DFT results

Task: estimate the r2SCAN+rVV10 result for a surface Ir atom (bonded to 9 Ir, and to Co of the adsorbate; level with the adsorbate-free surface's top heavy atom) beside intact adsorbed CoCp(CO)2 on pristine iridium (111) substrate (adsorption density 0.98 nm⁻²) (remark: partly dissociated, with a bond stretched by over 18%; at best metastable, as a reacted form is lower).
Answer: min. Ir-Ir bond distance 2.69 angstrom, longest Ir-Ir bond distance 2.75 angstrom and d(Ir–Co_ads) 2.98 angstrom